r2SCAN+U predicts that Cu1 Fe3 O16 P4 (space group Pm) has a ΔHf of -2.0 eV/atom.

r²SCAN predicts that B2 Ni6 Zn1 (space group Immm) has a ΔHf of -0.2 eV/atom.